Al2O3 (alumina) [Pbcn, #60], iridium at the aluminum position, 1-in-16 replacement / PBEsol / energy of substitution 7.16 eV